Calculated properties

When an adsorbed H atom on the Al-terminated Al<sub>3</sub>Ti(110) surface precovered with 3.6 N(CH<sub>3</sub>)<sub>2</sub>/nm² (1.4 nm² surface supercell) is calculated with rev-vdW-DF2, the nearest-neighbour H_ads–Al_surf distance is 1.77 Å and the nearest-neighbour H_ads–Ti_surf distance is 1.86 Å.
We ran ωB97M-V/SMD//B3LYP-D4 on the fourth transition state in the aqueous cleavage of the In-O bond of In(OH)2(H2O)-OSi(OH)3 (a cluster model of a silicate of In) by H2O2 (keeping its O-O bond) (3 further explicit waters, etchant at 1 mol/L, a path on which the metal first binds the new group; at this point: In-O breaks) (remark: a structure keeps a stray imaginary mode) and found that its In-O Wiberg bond order (bond to the leaving group) is 0.05, its partial charge on the central In from IAO population analysis is 1.58 e and its IAO-derived partial atomic charge on the O being displaced is -0.93 e.
When a Ge atom occupying a Si lattice site paired with a Ti atom occupying a Si lattice site in 4H-carborundum in P6<sub>3</sub>mc, no. 186 (4H polytype, charge 0, on the Si site with 4 C at 1.89 to 1.90 Å and the Si site with 4 C at 1.88 to 1.89 Å, atom: C with 2 Si at 1.86 Å, 1 Ge at 1.95 Å and 1 Ti at 2.01 Å, 2.0 Å from the defect) is calculated with r²SCAN ΔSCF (remark: such values missed their lab check), the C 1s binding energy shift with respect to the corresponding site in the pristine bulk is -0.37 eV, the ΔE<sub>B</sub>(C 1s) relative to the perfect-crystal C site average is -0.35 eV, the initial-state C 1s binding-energy shift with respect to the corresponding site in the pristine crystal is -0.15 eV and the screening contribution to the C 1s binding-energy shift with respect to the corresponding site in the pristine crystal is -0.22 eV.
When the etch reaction 1/2 Ga2O3(s) + 3 HCl(g) + 2 PEt3(g) → GaCl3(PEt3)2(g) + 1.5 H2O(g) of bulk solid phase of Ga<sub>2</sub>O<sub>3</sub> in C2/m is calculated with ωB97M-V//r²SCAN+rVV10 (remark: only r2SCAN+rVV10 has a lab check's verdict), the ΔE<sub>rxn</sub> per atom removed (overall reaction) is -2.24 eV.
When gaseous SiHFI2 (name: fluorodiiodosilane) is calculated with binary-encounter-Bethe (BEB) theory on G0W0 levels//ωB97X-D3(BJ) (remark: not checked against measurements), the peak position of the electron-impact ionization cross section is 61 eV.
We ran DD-r²SCAN on an O atom occupying an As lattice site paired with an Al-site vacancy in zinc-blende aluminium arsenide (lowest formation energy configuration for each q) (remark: not checked against measurements) and found that its lowest eigenvalue of the elastic dipole tensor in charge state -1, with the Fermi level at the VBM (positive for lattice expansion) is -22.4 eV, its median eigenvalue of P<sub>ij</sub> for q = -1 and E<sub>F</sub> = E<sub>v</sub> (positive = lattice expansion) is -17.1 eV and its maximum principal elastic dipole, charge -1, E<sub>F</sub> − E<sub>VBM</sub> = 0 (positive for expansion) is -6.9 eV.
We ran r²SCAN+rVV10//rev-vdW-DF2 on CH<sub>3</sub>C(CH<sub>3</sub>)NH/HfN(100) with mixed Hf/N termination (remark: the same calculation in rev-vdW-DF2 missed its lab check) and found that its E<sub>ad</sub> (negative = bound) is -2.24 eV and its E<sub>f</sub> [CH<sub>4</sub>(g)/NH<sub>3</sub>(g)/H<sub>2</sub>(g) reference] is 1.28 eV.
When the intermediate in the aqueous cleavage of the Si-O bond of Si(OH)2-O in the ring Si(OH)2O(SiH2O)2 (a cluster model of strained SiO2) by two HF (3 further explicit waters, etchant at 1 mol/L, its parts already together, associative path; at this point: adduct) is calculated with B3LYP-D4/C-PCM, the interatomic distance r(Si-O) for the bond to the departing group is 1.790 Å, the silicon–fluorine distance in the new bond is 1.731 Å and the angle subtended at the central atom by the added group and the leaving group is 176 °.